First-principles data

Formula  Symmetry  Case  Theory  Remark  Result  measured
ScGeSe<sub>3</sub>  Cmc2<sub>1</sub>  (010) surface  r2SCAN+rVV10  -  workfunction 5.76 eV  -
Co<sub>3</sub>In<sub>2</sub>O<sub>8</sub>  C2/m  -  r²SCAN  the magnetic order is undecided  net magnetic moment μ 0.08 μB per atom  -
HfBe<sub>5</sub>  P6/mmm  -  r²SCAN  -  density 6.11 g/cm^3; decomposition energy (negative if stable) -19 meV atom⁻¹; cohesion energy 4.48 eV/atom; density of states at the Fermi level 0.25 per eV per atom  density = 6.006 g/cm³ (X-ray density)
Mn<sub>3</sub>Co<sub>4</sub>Si  I4/mmm  -  r²SCAN  -  incompressibility 220 GPa  -
SbAs<sub>3</sub>Te<sub>6</sub>  P2<sub>1</sub>/m  -  diffusion Monte Carlo on cohesion (with LDA's fixed nodes, against r2SCAN+rVV10)  -  DMC correction to the cohesive energy -0.20 eV/atom  -
BaGd2NiO5  Immm  (015) surface  r2SCAN+U  -  surface formation energy 1.04 J/m^2  -
HfP<sub>2</sub>S<sub>6</sub>  Fdd2  (100) surface  r²SCAN  -  surface formation energy 0.18 J/m^2  -
CaNbO4  P21/c  -  r²SCAN  -  density 4.34 g/cm^3; decomposition energy (negative if stable) 77 meV atom⁻¹; cohesion energy 6.15 eV/atom  -
MgAl<sub>2</sub>O<sub>4</sub> spinel  Fd-3m  -  G₀W₀@r2SCAN  -  calculated difference between the direct and fundamental G0W0 band gaps without excitonic effects 0.00 eV  -
In<sub>2</sub>O(PO<sub>4</sub>)  P-1  -  DD-RSH-CAM with spin-orbit coupling  -  calculated bandgap energy 4.31 eV  -
Sr<sub>2</sub>Co<sub>4</sub>GaSi<sub>3</sub>  P4mm  -  PBEsol  -  density 5.78 g/cm^3; decomposition energy (negative if stable) 47 meV atom⁻¹; density of states at the Fermi level 0.41 per eV per atom  -
Ga<sub>3</sub>AlN<sub>4</sub>  Pmn2<sub>1</sub>  -  r²SCAN  -  net magnetic moment μ 0.00 μB per atom  -
Nb<sub>4</sub>O<sub>5</sub>  P4<sub>2</sub>/nmc  -  r²SCAN  -  formation energy -2.41 eV/atom  -
Ni-diopside (CaNiSi<sub>2</sub>O<sub>6</sub>)  -  -  r2SCAN+U  -  density 3.81 g/cm^3; decomposition energy (negative if stable) -15 meV atom⁻¹  -
Ta<sub>2</sub>Cr<sub>2</sub>C<sub>3</sub>  C2/m  (001) surface  r²SCAN  -  surface formation energy 2.08 J/m^2  -
TaOs3  Pm-3m  -  r²SCAN  -  formation energy -0.15 eV/atom  -
AcNbO<sub>4</sub>  I4<sub>1</sub>/a  -  r²SCAN  -  calculated bandgap energy 4.96 eV  -
Cd<sub>3</sub>ZnSe<sub>4</sub>  P-43m  -  HSE06  -  calculated bandgap energy 1.70 eV  -
Ni<sub>2</sub>Co(PO<sub>4</sub>)<sub>2</sub>  P2<sub>1</sub>  -  PET-OMat corrected by r2SCAN+U  -  CTE anisotropy Δα (max − min over a, b and c) between 300 K and 1200 K, from MD using a DFT-corrected force field 3.9 10⁻⁶/K; abs(mean α<sub>L</sub>) over 300–1200 K 12.4 10⁻⁶/K  -
Li<sub>3</sub>P<sub>11</sub>  R3  -  HSE06  -  calculated bandgap energy 2.46 eV  -
β-NaFeO2-type CdGeN<sub>2</sub>  -  -  DD-r2SCANH with spin-orbit coupling  -  lowest direct band-to-band transition energy minus band gap in DD-r2SCANH 0.00 eV  -
CeMnH4  Cmcm  -  HSE06  -  calculated bandgap energy 2.52 eV  -
SbAsS3  Pnma  (100) surface  r2SCAN+rVV10  -  valence band maximum below the vacuum level 5.65 eV  -
Rb<sub>3</sub>ScCl<sub>6</sub>  Fm-3m  -  HSE06  -  calculated minimum direct band gap 5.73 eV; calculated E<sub>g</sub> (with SOC) 5.71 eV  -